DFT results

- ThAu2Si2 [I4/mmm, no. 139]: r2SCAN E_f -0.57 eV atom⁻¹
- Nb13Rh3 [Amm2, no. 38], He_i defect: r2SCAN change in total cell magnetisation on addition of one helium atom 0.00 μ_B